Task: estimate the r2SCAN meta-GGA result for an O atom (bonded to 2 Ga and 1 Zn; 3.58 Å from the defect) at interstitial H (charge -1; as H on metal; nearest metals Zn at 1.7 Å, Zn at 1.8 Å, Zn at 2.9 Å, In at 3.0 Å and Ga at 3.6 Å) in InGaZnO4 (amorphous, low density, 5.24 g/cm³) (remark: not checked against measurements; a learned potential made the glass; usually not the lowest form at this charge; includes a lasting rearrangement of the glass; without the cell's charged background, about 0.2 eV higher per unit of positive charge; with the core hole its sign may differ).
Answer: initial-state O 1s core-level shift (CLS) from the mean O binding energy in the defect-free film 0.26 eV and ΔE_B(O 1s, initial state) with respect to the same site in the defect-free cell -0.04 eV

Task: estimate the DD-r2SCAN result for a v_O-Si_Hf pair in ordered Hf0.5Zr0.5O2 [Pc, monoclinic] (atomically ordered alloy, global-minimum geometry for each charge state q) (remark: the supercell may bias an open shell's anisotropy; not checked against measurements).
Answer: ∂E^f/∂ε_biax, (001) plane, tensile ε > 0, q = -1, E_F = VBM -55 meV/% and formation energy strain slope, uniaxial tension ∥ [100], q = -1, E_F − E_VBM = 0 19 meV/%

Task: estimate the binary-encounter-Bethe (BEB) theory on Hartree-Fock orbitals with an ωB97M-V threshold result for gaseous IrH2F2 (name: difluorodihydridoiridium) (remark: not checked against measurements; Hartree-Fock's electronic state may differ from DFT's).
Answer: σ_ion (total, electron impact, 12 eV) 0.0582 Å², σ_ion (total, electron impact, 15 eV) 0.285 Å², σ_ion (total, electron impact, 20 eV) 1.53 Å², σ_ion (total, electron impact, 30 eV) 4.02 Å², σ_ion (total, electron impact, 50 eV) 6.37 Å² and σ_ion (total, electron impact, 70 eV) 7.22 Å²

Task: estimate the r2SCAN + dilute-defect thermodynamics with r2SCAN vibrations result for Al_i in OsAl [Pm-3m, cubic] ((Al-Al)_Al dumbbell interstitial, ~⟨110⟩ orientation) (remark: not checked against measurements; uses lower magnetic states in which it wasn't relaxed).
Answer: log10 of the equilibrium defect site fraction (per lattice site) at 400 °C, on-stoichiometry -40.5, log₁₀ of the thermal-equilibrium defect concentration per lattice site at 400 °C for an 0.2 at.% Al excess -38.6 and log₁₀ of the thermal-equilibrium defect concentration per lattice site at 400 °C for an 0.2 at.% Os excess -42.3

Task: estimate the r2SCAN meta-GGA result for a single N-for-O substitution in an amorphous oxide with cation composition In:Ga:Zn = 4:2:3 (oxygen site, original nearest neighbors: Ga 1.80 Å, Zn 1.89 Å, In 2.14 Å) (remark: a learned potential made the glass; not checked against measurements, and a related check on crystals missed; a single hole may be bound too weakly; one site in one model).
Answer: effective two-electron correlation energy (U_eff) -0.26 eV

Task: estimate the rev-vdW-DF2 result for MoOI3(a) → MoOI2(a) + I(a) on the Mo(110) surface with a preadsorbed silicon density of 14.3 atoms/nm² (simulation cell of 1.12 nm² in the surface plane) (remark: this method puts whole depositions too far uphill; the surface itself rearranges).
Answer: reaction energy with each species adsorbed separately -0.11 eV

Task: estimate the ωB97M-V//ωB97X-D3(BJ) result for the gas-phase reaction ZnClBr⁻ → ZnCl⁻ + Br (remark: not checked against measurements).
Answer: E_diss at 0 K 2.80 eV

Task: estimate the r2SCAN + T-matrix and Boltzmann transport result for Zn_Ga in gallium(III) antimonide (GaSb) (q = -1, n_def = 1 × 10²⁰ cm⁻³, no scattering by free carriers) (remark: this method missed its lab check on dopants that give free carriers; the defect's scattering is probably a little low).
Answer: κ_lat at 300 K with boundary scattering (L = 20 nm) 4.36 W/(m·K), κ_lat at 300 K with boundary scattering (L = 100 nm) 10.2 W/(m·K) and κ_lat at 300 K with boundary scattering (L = 1000 nm) 21.3 W/(m·K)